Calculated properties

crystal & space group & system & method & remark & highest zone-center phonon [cm⁻¹] \\
\hline
NbTaC₂ & No. 44 & - & SevenNet-0 (machine-learned potential) & without LO-TO splitting & 531 \\
hafnium(IV) sulfide & - & ultrathin sheet & DFT (PBEsol) & without LO-TO splitting & 324 \\
rock-salt vanadium(III) nitride & - & - & GFN1-xTB (tight binding) & without LO-TO splitting & 351 \\
Mo₂Te₃S & - & ultrathin sheet, +2.4% equibiaxial in-plane strain & DFT-LDA & without LO-TO splitting & 375 \\
HgInNaEu & No. 129 & - & PET-OMat-S (machine-learned potential) & without LO-TO splitting & 152 \\
Al₃TiO₆ & No. 146 & - & MACE-MPA-0 (machine-learned potential) & without LO-TO splitting & 688 \\
Ga₂PAs & No. 31 & - & GFN1-xTB (tight binding) & without LO-TO splitting & 321 \\
Tl2TeCl6 & Fm-3m & -2% uniaxial strain along [001] & PET-MAD-S 1.6 (machine-learned potential) & without LO-TO splitting & 304 \\
nickel(IV) oxide & - & ultrathin sheet, +1.5% equibiaxial in-plane strain & PET-MAD-S 1.6 (machine-learned potential) & without LO-TO splitting & 650 \\
SnSSe & - & ultrathin sheet & PET-OMat-S (machine-learned potential) & without LO-TO splitting & 323 \\
Co₂OS & No. 156 & - & MACE-MPA-0 (machine-learned potential) & doubtful: it relaxed to a cell whose proportions differ from the given one's by over 8%; without LO-TO splitting & 342 \\
platinum monosilicide & No. 216 & under 12 GPa pressure & PET-OMat-S (machine-learned potential) & without LO-TO splitting & 406 \\
TiGeO₄ & No. 216 & same cell size and shape as SiGeO₄ & MACE-MPA-0 (machine-learned potential) & without LO-TO splitting & 1285 \\
Mg4N & Pm-3m & - & DFT (PBE) & without LO-TO splitting & 390 \\
Ni2InGe & Fm-3m & - & DFT (PBEsol) & without LO-TO splitting & 190 \\
HgCdTe₂ & No. 156 & under 4 GPa pressure & DFT (PBE) & without LO-TO splitting & 163 \\